First-principles data

We ran r²SCAN+rVV10 on the reaction Ga* + 3 F* + 2 HCOOH(g) → Ga vacancy + GaF(HCOO)2(g) + 2 HF(g) at a top Ga atom (originally bonded to 5 F) on amorphous GaF3 (1.39 nm² cell) (remark: this method missed its lab check on which materials etch; one site of one small amorphous model) and found that its overall ΔE per removed atom is 2.49 eV.
We ran r²SCAN+rVV10 on the reaction Hf* + 4 F* + 4 NH3(g) → Hf vacancy + Hf(NH2)4(g) + 4 HF(g) at a top Hf atom (originally bonded to 6 F; already out on the surface, 6.3 Å from its lattice site) on fluorinated m-HfO2(-111) with 18.3 F/nm² (1.31 nm² supercell with the surface rebuilt) (remark: this method missed its lab check on which materials etch; the surface has many rebuilt forms, and lower ones may exist; the surface is metastable, as it has a lower form) and found that its overall ΔE per removed atom is 7.64 eV.